MgPbSn4SeS5 (Pm) was studied in DFT-PBEsol, where its mean separation ⟨d⟩ between selenium and its 6 closest neighbors equals 2.914 Å and its mean separation ⟨d⟩ between sulfur and its 6 closest neighbors equals 2.867 Å.
Na2SnZrSe4 (P2/m) was studied in DFT-r2SCAN, where its mean separation ⟨d⟩ between selenium and its 6 closest neighbors equals 2.928 Å.
Within HSE06+D3, Sr4SeSBr4 (C2/m) is found to have a mean separation ⟨d⟩ between selenium and its 6 closest neighbors of 3.123 Å and a mean separation ⟨d⟩ between sulfur and its 6 closest neighbors of 3.079 Å.